First-principles data

strained cells' stresses (r2SCAN+rVV10) run on tellurobismuthite (bismuth telluride) finished: longitudinal elastic modulus (AMSET input) = 54 GPa
r²SCAN run on MnIrAl4 (Pmmm), no spin finished: formation energy per atom = -0.46 eV/atom
PBEsol run on Ba6SrBi3F8 (barium strontium bismuth fluoride) (P4/mmm, No. 123), (101) surface finished: E_surf = 0.52 J m-2
r2SCAN+rVV10 run on Zn3In2F8 (zinc indium fluoride) (C2/m, No. 12) finished: DOS effective mass of electrons m_de = 1.60 m₀, hole density-of-states effective mass = 2.81 m₀, minimum energy separation to the next conduction band for states near the CBM = 0.06 eV, minimum directional electron effective mass = 0.63 m₀, electron effective mass in the heaviest direction = 0.92 m₀, absolute CBM offset between spin channels = 0.00 eV
r²SCAN run on Ra2BiO4 (radium bismuth oxide) (I4/mmm, No. 139), (112) surface finished: E_surf = 0.54 J m-2
r2SCAN+U run on K15NaNi8O16 (Cm) finished: volumetric mass density = 2.87 g/cm³, signed distance to the hull of all other phases (positive above) = 11 meV per atom
r²SCAN run on Na4Li2GeSbS2 (I4/mmm) finished: optical transmission window width above the lowest-energy plasmon = 0.08 eV, spectral bandwidth of optical hyperbolicity = 2.57 eV, chroma = 11, CIE 1976 lightness (L*) = 79, a* value = -2, color coordinate b* = 11
r²SCAN run on InHf6N4 (indium hafnium nitride) (R-3m, No. 166) finished: intrinsic resistivity at 300 K = 43.4 micro-ohm cm